Computed values

AlN(10-10) surface without adsorbates, reaction Hf(NMe2)4 → Hf(NMe2)3* + NMe2* (dissociative adsorption), surface cell area 0.93 nm²
functional: rev-vdW-DF2//r2SCAN+rVV10
remark: r2SCAN+rVV10 missed its lab check on barriers; a barrierless path may exist; a higher saddle may lie on the way; a lower path may exist; crowded by its periodic images; the saddle covers only a later part of the step; the saddle covers only part of the step
activation energy of the reverse reaction: 0.20 eV

α-quartz SiO2(0001) slab terminated with 9.7 fluorine atoms per nm², etch step (*O)SiF3 + ClF3(g) → *OClF2 + SiF4(g) (ClF3 breaking the last Si-O back bond; once the site has reacted with 1 HF), 1.44 nm² supercell
functional: rev-vdW-DF2//r2SCAN+rVV10
remark: r2SCAN+rVV10 missed its lab check on barriers; a higher saddle may lie on the way; a lower path may exist; the saddle covers only a later part of the step; the saddle covers only part of the step
energy barrier for the back reaction from the adsorbed product complex: 1.69 eV

near-interface trivalent germanium (two Ge back bonds, one O back bond), HfO2 on Ge(001), 0.4 Å into the Ge from interface 2, the lower (001) face of Ge against HfO2, total charge 0, reaction: Ge• + H2O → Ge-OH + H
functional: LC-ωPBE
remark: one path at one site in one model; the released atom ends up bonded, not free; may include a change elsewhere in the stack; the climb out of an intermediate well exceeds this barrier; more than one step, with one saddle converged; not checked against measurements
reverse reaction barrier: 0.47 eV

Si0.5Ge0.5(100)-(2×1), with one Cl on each dimer atom, etch step Cl(g) → Cl (on the site's own Si), with the surface's Ge-Si parted (the first reaction of Cl• near the Si-Si back bond of (*Ge)(*Si)SiCl2; once the site has reacted with 1 Cl2), 1.22 nm² cell
functional: r2SCAN+rVV10
remark: this method missed its lab check on barriers; another bond may react more easily; includes the strain of a crowded layer; one random arrangement of the alloy; semilocal DFT tends to lower or remove radicals' barriers; the etchant has already bound at the start; the saddle covers only part of the step; the saddle may be that of another motion
activation energy of the reverse reaction: 1.43 eV

SiO2/Si0.75Ge0.25(110) strained to Si, Si dangling bond (backed by three Si, a centre of the Pb family) near the interface, 0.9 Å into the Si0.75Ge0.25 from interface 1, total charge 0, reaction: Si• + H2S → Si-SH + H
functional: HISS
remark: one path at one site in one model; the bonds that change differ from those named; the released atom ends up bonded, not free; the products have a lower arrangement; not checked against measurements
reverse reaction barrier: 0.66 eV

interfacial Ge dangling bond (Si₂Ge back-bonds) at SiO2 on unstrained Si0.5Ge0.5(001), 0.5 Å into the Si0.5Ge0.5 from interface 2, total charge 0, reaction: Ge-H → bare Ge + H on a nearby anion
functional: RPBE
remark: one path at one site in one model; the end is hardly a minimum; the same calculation in HSE06 missed its lab check
reverse reaction barrier: 0.01 eV
reaction energy: 1.74 eV

SiO2/Si(001), Si dangling bond (backed by three Si, a centre of the Pb family) near the interface, 0.9 Å into the Si from interface 1, total charge -1, reaction: Si-H + H in a bond of the channel → bare Si + H2
functional: hybrid DFT (HSE06)
remark: one path at one site in one model; the bonds that change differ from those named; this method missed its lab check
reverse reaction barrier: 0.54 eV

bare InAs(110), etch step *InCl2 + Cl2(g) → *InCl2-Cl + Cl (on 1 As) (Cl2 splitting its Cl-Cl bond; once the site has reacted with 2 Cl2), 1.57 nm² cell
functional: rev-vdW-DF2//r2SCAN+rVV10
remark: not checked against measurements; a higher saddle may lie on the way; a lower path may exist; other bonds change too; the product isn't quite the equation's; the saddle covers only a later part of the step; the saddle covers only part of the step; the saddle may be that of another motion
activation energy of the reverse reaction: 1.47 eV